Calculated properties

When Ca$_{2}$FeAlPO$_{3}$ (P4/nmm, no. 129) is calculated with DFT-r2SCAN, the shear modulus is 75 GPa and the Young's modulus is 184 GPa.